First-principles data

crystal  system  method  remark  result
freestanding ZrO$_{2}$ membrane with (111) faces and 5 cation layers, derived from the polar oIII polymorph (Pca2_1)  c-axis polarization, per 46 Å² cell: 1 extra OH⁻ on the positive side, 1 extra H⁺ on the negative side  r2SCAN+rVV10  not checked against measurements  average bond distance in metal layer 1 counting from the positively polarised surface 2.149 Å; average bond distance in metal layer 2 counting from the positively polarised surface 2.148 Å; average bond distance in metal layer 3 counting from the positively polarised surface 2.149 Å; average bond distance in metal layer 4 counting from the positively polarised surface 2.147 Å; average bond distance in metal layer 5 counting from the positively polarised surface 2.125 Å
freestanding HfO$_{2}$ membrane with (001) faces and 2 cation layers, derived from the polar oIII polymorph (Pca2_1)  polar axis [001], coverage of 2 H$_{2}$O per 26 Å² on each face, with 1 H⁺ per 26 Å² shifted from the positive face to the negative face  r2SCAN+rVV10  not checked against measurements  average bond distance in metal layer 1 counting from the positively polarised surface 2.130 Å; average bond distance in metal layer 2 counting from the positively polarised surface 2.126 Å
vacuum-separated Hf$_{0.5}$Zr$_{0.5}$O$_{2}$ (110) slab containing 12 cation layers and constructed from the monoclinic structure (space group P21/c)  alternating Hf/Zr atomic layers, clean surfaces  r2SCAN+rVV10  not checked against measurements  average bond length in cation layer 1 from the surface with the higher vacuum level 2.070 Å; average bond length in cation layer 2 from the surface with the higher vacuum level 2.129 Å; average bond length in cation layer 3 from the surface with the higher vacuum level 2.126 Å; average bond length in cation layer 4 from the surface with the higher vacuum level 2.132 Å; average bond length in cation layer 5 from the surface with the higher vacuum level 2.133 Å; average bond length in cation layer 6 from the surface with the higher vacuum level 2.133 Å